Relaxed structures from a DFT study of an O vacancy near the interface of amorphous ZrO2 on amorphous Al2O3

They can include metastable forms and reference structures, such as a clean host or a free molecule. Learned potentials proposed many of the starting structures, and made any amorphous part.

A periodic cell (Al52O157Zr40), relaxed in HSE06:
249
Lattice="11 0 0 0 11 0 0 0 23.5601" pbc="T T T"
Al 3.322 7.093 0.063
O 0.729 4.471 0.152
Zr 0.057 6.514 0.176
Zr 4.642 2.22 0.442
Zr 1.116 9.42 0.363
O 9.618 3.055 0.499
O 3.778 5.371 0.54
O 7.13 7.19 0.53
O 2.301 0.111 0.573
Zr 8.126 1.783 0.783
Zr 8.054 8.849 0.996
Zr 4.471 9.956 1.02
O 10.099 8.239 1.051
O 1.684 7.529 1.245
O 4.386 7.729 1.424
O 8.56 10.926 1.399
O 7.435 4.943 1.603
O 0.855 1.915 1.667
O 6.316 9.746 1.684
Zr 5.357 5.757 1.915
O 4.367 1.035 1.999
O 5 3.642 2.044
O 10.228 5.812 2.113
Zr 10.995 3.78 2.174
O 0.753 9.78 2.365
O 6.968 1.624 2.618
O 3.322 9.838 2.68
Zr 2.052 0.551 2.755
O 1.592 4.299 3.103
Zr 10.641 8.051 3.072
O 8.498 8.923 3.087
Zr 2.985 7.904 3.235
Zr 7.43 10.746 3.295
Zr 8.297 5.336 3.393
O 3.932 6.111 3.377
O 6.669 6.679 3.392
Zr 5.15 2.371 3.633
O 9.473 3.563 3.571
O 1.269 7.074 3.87
O 3.248 1.586 4.092
O 8.933 0.671 4.322
O 6.973 3.981 4.268
O 0.93 0.725 4.445
O 9.389 6.95 4.4
O 6.121 9.675 4.467
Zr 2.663 4.977 4.61
O 4.405 3.895 4.755
Zr 7.458 7.961 4.907
O 10.927 8.963 4.952
Zr 8.307 2.509 5.061
O 3.486 8.422 5.131
O 6.363 1.636 5.3
Zr 10.378 10.818 5.558
O 1.793 3.416 5.671
O 7.497 6.05 5.804
O 8.575 9.5 5.764
Zr 2.277 1.422 5.946
Zr 5.84 4.771 6.046
O 1.597 5.959 6.136
Zr 10.881 7.172 6.102
Zr 4.769 9.546 6.132
O 4.085 0.499 6.318
O 9.982 1.966 6.307
O 10.198 5.193 6.31
O 4.173 5.963 6.4
O 6.454 8.417 6.655
O 7.713 3.511 6.756
O 1.23 10.9 6.765
Zr 0.735 4.17 7.228
O 4.86 3.402 7.337
O 1.1 8.144 7.448
Zr 5.719 1.553 7.5
Zr 8.505 5.249 7.598
Zr 2.92 6.969 7.572
Zr 7.772 9.808 7.593
O 9.885 10.541 7.612
O 7.747 0.908 7.74
O 9.447 7.241 7.736
O 1.553 2.36 7.941
O 3.751 8.807 7.949
O 5.781 10.469 7.895
O 6.431 5.361 8.042
Zr 9.538 1.712 8.307
O 10.046 3.778 8.437
O 1.554 5.548 8.524
Zr 0.699 9.939 8.468
O 4.025 1.146 8.895
Zr 5.138 4.353 9.179
O 6.189 2.588 9.354
O 4.025 6.191 9.432
O 8.34 9.282 9.443
Zr 4.304 10.19 9.498
O 10.933 0.79 9.566
O 8.581 5.541 9.647
O 2.185 10.564 9.707
Zr 2.272 1.847 9.79
O 3.208 3.73 9.808
Zr 9.455 7.453 9.886
O 0.048 8.765 10.044
O 5.691 8.598 10.14
O 8.969 2.325 10.239
Zr 2.077 5.384 10.434
O 5.864 0.053 10.64
O 2.254 7.414 10.597
O 0.801 3.776 10.68
Zr 9.646 4.168 10.786
O 10.661 6.155 11.045
Zr 4.357 7.501 11.082
Zr 5.641 1.981 11.211
Zr 7.258 9.659 11.159
O 5.445 4.108 11.362
O 3.593 9.334 11.397
Zr 10.189 0.944 11.517
O 3.726 1.62 11.472
O 8.27 7.772 11.46
Zr 1.472 9.025 11.631
O 1.325 1.486 11.759
O 8.248 0.323 11.939
O 3.362 5.776 12.246
O 5.885 6.693 12.308
O 10.913 10.171 12.287
O 10.271 2.755 12.41
Al 0.949 3.264 12.415
O 8.982 4.903 12.648
Al 5.061 5.183 12.716
Al 2.734 1.211 12.919
Al 10.407 6.265 12.882
O 6.478 1.986 13.037
Al 7.448 7.37 13.042
O 0.884 7.537 13.016
O 6.902 9.122 13.085
O 0.859 5.007 13.175
O 2.08 10.378 13.398
O 2.287 2.945 13.546
Al 8.081 1.141 13.61
Al 2.247 6.513 13.608
O 4.187 0.575 13.83
O 9.812 0.663 13.9
O 9.023 7.036 13.905
O 3.45 7.943 13.987
Al 0.309 10.623 14.079
Al 8.144 4.316 14.179
Al 3.544 9.9 14.401
Al 5.614 1.339 14.454
O 8.591 2.649 14.509
O 4.722 5.441 14.462
O 6.982 0.255 14.764
Al 6.797 9.449 14.847
Al 1.653 4.019 14.911
O 6.663 7.373 14.86
O 0.92 1.158 15.007
Al 4.821 7.286 15
Al 10.253 2.071 15.054
O 2.17 5.737 15.233
Al 5.782 4.321 15.327
O 5.054 9.357 15.326
O 10.923 3.767 15.412
O 10.867 9.593 15.429
O 5.32 2.574 15.687
Al 8.423 7.216 15.729
O 8.254 9.094 15.811
O 8.552 5.142 15.85
O 3.071 10.713 15.952
Al 2.202 1.251 16.224
O 2.46 3.08 16.192
O 10.129 6.986 16.361
O 9.746 1.164 16.507
Al 9.335 10.344 16.541
Al 10.355 5.132 16.556
O 4.293 7.056 16.68
Al 0.12 8.393 16.706
Al 2.448 6.189 16.983
O 5.927 4.813 17.066
Al 4.331 10.174 17.152
O 1.7 7.839 17.349
Al 5.628 2.225 17.453
Al 7.726 4.83 17.506
O 0.857 5.386 17.478
O 7.486 6.908 17.51
O 7.328 2.823 17.588
O 5.408 0.516 17.681
Al 8.607 1.635 17.734
Al 5.702 7.388 17.763
O 10.375 9.624 17.821
O 8.056 10.968 17.767
O 2.531 1.441 17.931
O 5.57 9.114 17.936
Al 2.595 3.287 17.978
O 9.636 4.412 18.085
O 3.257 5.051 18.127
O 3.013 9.979 18.402
O 4.481 3.033 18.609
Al 4.974 4.857 18.637
Al 6.745 10.259 18.696
Al 2.152 8.578 18.895
O 1.184 3.443 19.116
Al 0.218 4.96 19.16
O 5.383 6.512 19.246
O 9.206 2.016 19.323
O 7.655 5.092 19.29
Al 2.696 0.425 19.449
Al 8.011 6.969 19.393
Al 10.699 10.305 19.419
O 7.562 8.845 19.541
O 0.87 0.559 19.74
O 9.721 6.923 19.667
Al 8.824 3.796 19.755
O 0.715 8.935 19.859
O 1.129 6.178 20.147
O 6.681 0.356 20.239
O 3.073 7.842 20.168
Al 0.992 2.23 20.385
O 5.322 4.402 20.449
O 2.751 1.934 20.466
Al 3.968 3.158 20.593
Al 0.021 7.499 20.609
O 9.447 10.727 20.561
Al 8.247 1.215 20.662
O 10.271 4.193 20.722
O 3.752 10.571 20.749
O 7.805 2.968 20.99
Al 2.706 6.24 20.997
Al 5.766 6.066 21.117
O 7.264 7.003 21.117
Al 7.246 8.744 21.272
Al 5.272 0.24 21.436
O 2.97 4.462 21.355
Al 3.984 8.815 21.377
O 5.065 2.189 21.605
O 5.663 9.347 21.704
Al 6.38 3.43 21.814
O 4.353 6.901 21.914
O 0.454 2.364 22.098
O 0.094 8.009 22.322
Al 9.508 10.607 22.31
O 8.444 0.991 22.466
Al 10.358 3.821 22.535
O 6.455 5.048 22.523
O 8.376 9.269 22.553
O 1.971 6.3 22.657
O 9.433 5.464 22.952
O 3.132 8.888 23.039
Al 2.498 4.508 23.123
O 0.036 10.905 23.082
O 5.072 0.334 23.223
Al 1.266 1.506 23.499
O 2.769 2.738 23.46
O 6.571 2.696 23.504
Al 7.763 5.65 23.527

A periodic cell (Al104O315Zr80, charge +2), relaxed in HSE06:
499
Lattice="11 11 0 -11 11 0 0 0 23.5601" pbc="T T T"
O -4.426 13.648 0.071
O 0.725 15.52 0.136
O 0.704 4.506 0.154
Zr 0.007 6.551 0.17
Al 3.234 7.142 0.154
Al -3.149 16.667 0.219
Zr 0.058 17.562 0.2
Zr 1.107 20.49 0.341
Zr 1.083 9.476 0.428
Zr 4.618 13.251 0.439
O -1.395 3.064 0.496
O -3.916 7.198 0.514
O -8.706 11.161 0.54
Zr -6.391 13.212 0.483
O 3.858 16.369 0.489
O 3.729 5.413 0.581
O 7.073 7.188 0.649
O 2.273 11.158 0.609
O -1.391 14.085 0.558
Zr 8.108 12.778 0.761
Zr -2.855 12.757 0.892
O -0.924 8.276 1.048
Zr -2.998 8.865 1.035
Zr 7.982 8.915 1.02
O -1.056 19.228 1.001
Zr -6.538 9.981 1.074
Zr 4.428 9.993 1.06
O 1.625 7.549 1.289
O -6.656 7.725 1.441
O 8.543 10.932 1.369
O 1.412 18.636 1.446
O 4.342 7.768 1.475
O -2.433 10.902 1.469
O -3.575 4.95 1.607
O 0.854 1.955 1.66
O -4.704 9.762 1.742
O 6.258 9.814 1.745
O 0.839 12.955 1.692
O -3.53 15.913 1.769
Zr -5.622 5.724 1.933
Zr 5.366 5.772 1.938
O -6.661 12.004 2.025
O 4.314 12.06 2.005
O 4.99 14.646 2.042
O -0.805 5.835 2.112
O -6.017 14.627 2.075
O -0.773 16.819 2.107
Zr -0.002 3.81 2.162
Zr -0.035 14.823 2.2
O 0.605 20.933 2.277
O 0.705 9.832 2.398
O 6.936 12.614 2.514
O -7.803 9.805 2.659
O 3.27 9.849 2.717
O -4.047 12.572 2.679
Zr -8.995 11.578 2.758
Zr 2.067 11.6 2.781
Zr -0.383 19.134 2.95
O 1.579 4.317 3.119
Zr -0.378 8.078 3.062
O -2.514 8.891 3.098
O 8.467 8.96 3.092
O 1.623 15.305 3.057
Zr 2.96 18.868 3.233
Zr 2.982 7.909 3.299
Zr -2.691 5.322 3.412
O 3.916 6.1 3.394
O -4.338 6.673 3.389
O 6.633 6.677 3.438
Zr -3.527 10.723 3.442
Zr 7.385 10.795 3.376
O 3.931 17.089 3.375
Zr -2.707 16.345 3.54
O -1.504 3.575 3.57
Zr 5.202 13.328 3.6
Zr -5.841 13.34 3.655
O -1.488 14.621 3.678
O 1.222 7.127 3.946
O 1.209 18.06 3.953
O -7.759 12.591 4.101
O 3.31 12.554 4.143
O 9.024 11.652 4.214
O -1.955 11.761 4.229
O 6.969 14.906 4.208
O -4.042 14.937 4.333
O -1.595 6.951 4.396
O -4.939 9.577 4.445
O -1.564 17.98 4.376
O 6.104 9.604 4.489
O -10.052 11.711 4.474
O 0.984 11.737 4.481
Zr 2.693 4.918 4.625
Zr 2.735 15.862 4.567
O 4.453 14.845 4.735
O -6.576 14.861 4.79
O -0.033 20.019 4.834
Zr -3.524 7.925 4.88
Zr 7.479 7.986 4.888
O -0.141 8.984 4.974
Zr 8.365 13.459 5.007
O -7.542 8.37 5.107
O 6.508 12.419 5.068
Zr -2.688 13.507 5.103
O 3.487 8.384 5.173
O -4.579 12.551 5.308
Zr -0.604 10.861 5.515
O -2.563 9.706 5.623
Zr 10.355 10.786 5.556
O 1.787 14.347 5.628
O 1.807 3.375 5.694
O -3.435 5.965 5.689
O 8.557 9.522 5.764
O -3.447 17.014 5.758
Zr 0.172 18.16 5.791
Zr -0.031 7.153 6.032
Zr -8.716 12.368 5.958
Zr 2.359 12.383 5.99
Zr 5.906 15.701 5.993
O 1.666 5.92 6.139
Zr -6.22 9.46 6.11
Zr -5.161 15.742 6.084
O 1.756 16.856 6.103
Zr 4.817 9.451 6.18
O -0.997 1.867 6.277
O -0.728 5.195 6.308
O -6.88 11.409 6.258
O -0.979 12.938 6.314
O 4.176 11.417 6.366
O 4.212 5.925 6.456
O -0.711 16.438 6.53
O 4.273 16.889 6.496
O -4.483 8.329 6.64
O -3.224 3.465 6.668
O 6.473 8.301 6.652
O -9.739 10.829 6.789
O 1.27 10.886 6.787
O -3.129 14.561 6.792
O 4.982 14.227 7.211
Zr 0.826 15.167 7.201
Zr 0.772 4.138 7.261
O -6.068 14.32 7.328
O 1.127 8.111 7.428
O 1.089 19.025 7.384
Zr -2.44 5.245 7.518
Zr -5.317 12.433 7.497
Zr 5.793 12.358 7.529
Zr 2.931 6.908 7.626
Zr -3.208 9.739 7.558
O 9.921 10.39 7.621
O -1.112 10.498 7.568
Zr -2.536 16.411 7.589
O -1.601 7.324 7.657
Zr 7.86 9.53 7.706
O 7.794 11.739 7.673
O -3.266 11.854 7.711
Zr 2.973 17.872 7.652
O 1.546 2.305 7.934
O -7.212 8.721 7.935
O -5.196 10.355 7.891
O 1.669 13.342 7.919
O -4.488 5.284 7.954
O 3.756 8.736 7.982
O 5.842 10.293 7.995
O -2.065 18.506 7.971
O -4.569 16.326 8.066
Zr -1.448 1.558 8.262
Zr -1.477 12.628 8.259
O -0.985 3.722 8.401
Zr 0.687 9.881 8.422
O -0.806 14.706 8.447
Zr 0.726 20.817 8.448
O 1.56 5.535 8.53
O 1.692 16.418 8.529
O -7.053 11.967 8.798
O 4.045 12.016 8.988
Zr 5.212 15.224 9.022
Zr -5.853 15.275 9.224
O 6.218 13.398 9.259
O -4.884 13.417 9.37
O 4.192 17.055 9.445
O -0.036 0.654 9.527
O -2.396 5.58 9.548
O 4.034 6.107 9.546
O -2.627 9.36 9.492
Zr -6.688 10.053 9.504
Zr 4.311 10.035 9.557
O -0.096 11.764 9.581
O 8.382 9.362 9.705
O -2.336 16.527 9.664
O 3.223 3.654 9.77
O -8.797 10.378 9.792
O 2.127 10.472 9.773
Zr -8.679 12.783 9.752
Zr 2.248 12.793 9.789
O 3.352 14.612 9.762
Zr -1.568 7.459 9.883
O 0.035 8.723 10.006
Zr -1.611 18.524 10.002
O -2.042 2.168 10.115
O 0.078 19.649 10.055
O -5.155 8.528 10.173
O -2.037 13.303 10.15
O 5.679 8.45 10.283
O 2.39 18.392 10.298
Zr -1.112 15.125 10.419
Zr 2.128 5.344 10.466
Zr 2.314 16.312 10.471
O 0.798 3.764 10.587
Zr -1.409 4.042 10.597
O 2.233 7.44 10.564
O -5.181 10.978 10.61
O 1.006 14.665 10.621
O 5.799 10.961 10.72
O -0.415 6.104 11.051
Zr -6.479 7.306 11.092
Zr 5.486 12.888 11.086
O 5.652 15.043 11.069
O -0.27 17.035 11.077
Zr -3.761 9.655 11.156
O -5.407 15.055 11.246
Zr 4.327 7.388 11.295
Zr -5.18 12.886 11.273
O -7.268 9.153 11.432
Zr 7.149 9.579 11.377
O -7.157 12.584 11.432
Zr 1.476 9.098 11.507
O 3.581 9.288 11.454
Zr 10.155 11.816 11.454
Zr -0.935 12.033 11.529
O 3.56 12.601 11.484
Zr 1.628 19.988 11.533
O -2.57 7.903 11.575
O 1.353 1.447 11.658
O -2.734 18.692 11.701
O 1.133 12.451 11.858
O 8.224 11.296 11.969
O -3.134 11.773 11.993
O -0.801 2.703 12.231
O -2.727 4.473 12.162
O 3.135 5.779 12.249
O -4.801 6.581 12.219
O 3.388 16.912 12.183
Al 0.881 3.169 12.274
Al -4.457 4.842 12.29
O -0.211 10.205 12.255
O -0.85 14.053 12.27
O -0.003 21.101 12.28
Al 0.944 14.213 12.385
O 5.777 6.57 12.622
Al -0.356 6.304 12.806
Al -8.222 12.233 12.845
Al 0.035 17.282 12.812
O 6.398 13.048 12.891
Al -5.13 15.585 12.918
O 0.931 7.558 13.043
Al 2.653 12.183 12.959
O 1.309 18.496 12.975
O 0.633 4.834 13.142
Al -3.448 7.405 13.112
O 1.005 15.846 13.142
O -3.403 15.907 13.094
Al -3.322 17.718 13.054
O -3.991 9.194 13.166
O 6.565 9.261 13.195
O -4.799 13.605 13.281
O 2.041 10.382 13.396
O -8.841 10.473 13.383
O 2.179 2.902 13.461
Al 8.066 12.301 13.51
Al 2.385 6.671 13.587
O 2.224 13.849 13.601
O -1.953 6.356 13.694
Al -3.03 12.481 13.661
O -1.467 17.186 13.696
O 4.171 11.625 13.809
O 9.807 11.723 13.83
O -1.275 11.833 13.802
Al 2.832 17.574 13.792
O 3.684 7.913 13.878
O -6.778 11.726 13.885
O -4.401 4.562 14.046
Al 0.238 10.672 14.016
Al 0.317 21.652 14.041
Al -2.607 4.525 14.129
O -7.36 8.19 14.12
Al -2.127 15.578 14.301
O -2.388 2.788 14.418
O 4.978 5.06 14.425
Al -7.39 10.033 14.439
Al 3.606 9.958 14.391
Al 5.567 12.505 14.366
Al 5.209 6.933 14.475
Al -5.554 12.718 14.636
O -2.384 13.857 14.574
Al 1.441 4.053 14.7
O 7.039 7.15 14.725
O 4.406 16.83 14.666
Al -4.17 9.777 14.84
O 6.988 11.504 14.769
O -4.123 11.585 14.763
Al 1.568 15.121 14.828
O -4.226 7.344 14.885
Al 6.73 9.734 14.852
Al -0.81 2.082 15.045
O 0.801 12.18 15.026
O 0.831 1.127 15.069
O 2.085 5.763 15.088
Al -0.788 13.112 15.1
Al -6.064 7.512 15.181
O -0.242 14.945 15.332
Al 5.394 15.553 15.319
O 1.988 16.856 15.271
O -0.257 3.857 15.379
O -0.221 9.643 15.381
O 5.063 9.591 15.443
O -0.212 20.609 15.367
O -5.808 9.519 15.475
O 5.169 13.726 15.616
O -2.796 9.218 15.811
O 8.144 9.182 15.794
O 2.974 10.763 15.91
O 2.141 3.102 16.046
O -2.598 5.194 15.955
Al -2.801 7.319 16.048
O -7.893 10.792 15.99
O -6.023 13.778 15.973
O -2.48 16.217 15.971
Al -2.753 18.349 16.058
Al 4.69 4.768 16.151
O 4.687 6.788 16.244
Al -8.82 12.299 16.188
Al 2.125 12.304 16.198
O 2.265 14.167 16.186
O -1.01 7.07 16.363
O -0.997 18.129 16.425
Al 9.26 10.405 16.519
O -1.309 12.204 16.528
O 9.598 12.205 16.471
Al -0.819 5.145 16.57
Al -1.67 10.394 16.572
Al -0.708 16.294 16.649
Al 0.077 8.446 16.66
Al 0.082 19.503 16.697
Al 2.164 6.147 16.826
O -6.722 7.311 16.83
O 5.839 15.893 17.043
Al 2.335 17.282 17.003
Al 4.281 10.216 17.089
Al -6.65 10.284 17.238
O 1.696 7.836 17.279
O -4.977 15.809 17.27
O 3.304 4.9 17.388
Al 5.478 13.266 17.378
O 1.635 18.938 17.371
Al -3.4 4.637 17.491
O 0.708 5.415 17.468
O -3.663 13.765 17.537
O 7.195 13.814 17.53
Al -3.231 15.563 17.456
O -3.642 7.138 17.637
Al -5.435 13.33 17.601
O 0.757 16.509 17.572
O -3.6 18.102 17.622
Al 5.586 7.359 17.694
O 5.316 11.562 17.678
Al 8.465 12.619 17.717
Al 2.313 3.415 17.785
O -0.612 9.661 17.808
O -2.926 10.959 17.84
O 7.942 10.953 17.759
O -5.593 11.619 17.79
Al -2.406 12.616 17.814
O -0.652 20.753 17.792
O 2.487 12.498 17.898
O -8.357 12.639 17.89
Al -5.399 7.555 17.966
O 5.418 9.095 17.968
Al 2.52 14.344 17.963
O -1.441 4.348 18.086
O -1.419 15.428 18.142
O 3.181 16.125 18.077
O -5.503 9.257 18.204
O 2.929 10.01 18.359
O -8.059 10.111 18.415
O 4.39 14.107 18.554
Al 4.887 15.916 18.62
Al 6.619 10.264 18.703
Al -4.221 10.318 18.838
Al 2.132 8.588 18.888
O -6.24 14.241 18.923
Al 2.102 19.693 18.912
O 1.137 3.58 19.108
O 1.137 14.489 19.138
Al -5.335 15.851 19.054
O -3.407 5.098 19.231
Al 0.056 5.065 19.211
O 5.188 6.518 19.173
Al 0.189 16.005 19.248
O -1.911 2.011 19.282
O -5.715 6.531 19.323
O -3.486 16.001 19.251
Al -2.978 6.968 19.403
Al -0.325 10.33 19.44
Al 2.665 11.462 19.411
Al -8.288 11.572 19.44
O -1.859 13.079 19.396
Al -3.105 18.1 19.419
Al -0.315 21.431 19.401
O -1.23 6.765 19.599
O -3.34 8.893 19.621
O 7.472 8.911 19.602
O 0.84 11.591 19.721
O -10.131 11.697 19.675
O -1.401 17.961 19.734
Al -2.235 3.782 19.753
O 0.659 8.921 19.817
Al -2.193 14.84 19.848
O 0.636 20.014 19.847
O 1.155 6.206 20.116
O 3.03 7.906 20.218
O 6.598 11.378 20.242
O 1.061 17.259 20.216
O 3.01 18.943 20.198
O -4.299 11.447 20.316
Al 1.012 2.35 20.389
O 2.719 12.972 20.442
Al 0.967 13.25 20.401
O 5.281 15.403 20.432
O -8.236 13.057 20.461
Al 0.008 7.49 20.594
O -1.547 10.788 20.603
O 9.428 10.77 20.555
Al -6.972 14.248 20.636
Al 3.91 14.212 20.613
Al -0.066 18.587 20.622
O -0.788 4.195 20.722
O 3.699 10.611 20.739
Al 8.18 12.211 20.653
O -7.257 10.68 20.761
Al -2.748 12.279 20.779
O -0.747 15.271 20.763
O -5.549 15.551 20.826
Al 2.697 6.306 21.038
O 7.751 13.974 20.979
Al 2.653 17.33 21.028
Al -5.244 6.059 21.099
O -3.732 6.996 21.092
O -3.855 18.025 21.138
O -3.153 14.06 21.157
Al -3.763 8.736 21.32
Al 7.155 8.79 21.318
O 2.993 4.545 21.362
Al -7.043 8.931 21.364
Al 3.907 8.89 21.433
O 2.913 15.539 21.353
Al -5.73 11.313 21.475
Al 5.206 11.288 21.452
Al 5.743 6.124 21.622
O 4.999 13.225 21.619
O -5.347 9.385 21.659
O -5.923 13.256 21.701
O 5.587 9.388 21.771
Al 6.34 14.437 21.817
O -6.628 6.939 21.88
O 4.286 6.997 22.048
Al -4.581 14.477 22.032
O 0.458 2.424 22.092
O 0.413 13.392 22.107
O -0.004 8 22.282
Al -1.507 10.604 22.348
Al 9.47 10.617 22.308
O 0.099 19.068 22.334
O 8.392 11.995 22.444
O -4.556 5.063 22.499
Al -0.672 3.841 22.553
O -2.654 9.283 22.592
O 8.32 9.288 22.551
O -2.556 11.996 22.551
Al -0.665 14.857 22.584
O 1.922 6.347 22.676
O 2.022 17.401 22.753
O -1.599 5.475 22.947
O -4.542 16.073 22.894
O -1.583 16.494 22.999
O 0.015 21.945 23.046
Al 2.482 4.551 23.141
O -7.84 8.903 23.06
O 3.051 8.941 23.092
O 0.024 10.928 23.096
Al 2.492 15.553 23.14
O -5.944 11.328 23.25
O 5.013 11.366 23.236
Al 1.261 1.556 23.49
O 2.76 2.785 23.464
Al -3.263 5.656 23.532
Al 1.241 12.551 23.527
O 6.542 13.715 23.49
O 2.744 13.779 23.452
Al 3.53 18.096 23.513
